Calculated properties

HSE06 run on wurtzite aluminium nitride (P6_3mc), Al-site Ir (Ir_Al), charge +1, spin 1/2, about C1 symmetry, nucleus: Al with 4 N at 1.88 to 1.92 Å, 3.23 Å from the atom with the most spin (remark: the isotropic part lacks core polarization) finished: ²⁷Al principal hyperfine constant Aii (smallest in magnitude) = 9.43 MHz, principal ²⁷Al hyperfine coupling of second-largest magnitude = 9.94 MHz, aluminum-27 A-tensor principal value with the largest magnitude = 12.4 MHz